DFT results

[r2SCAN] amorphous InGaZnO4 of low density (5.53 g/cm³), O atom (bonded to 1 In and 2 Ga; 2.83 Å from the defect) at interstitial H (charge -1; as H on metal; nearest metals In at 2.0 Å, In at 2.0 Å, Zn at 2.4 Å, Zn at 2.9 Å and In at 3.1 Å) (remark: such values missed their lab check; a learned potential made the glass; usually not the lowest form at this charge): ¹⁷O quadrupole coupling constant (C_Q) = 5.73 MHz, electric-field-gradient (EFG) asymmetry η = 0.18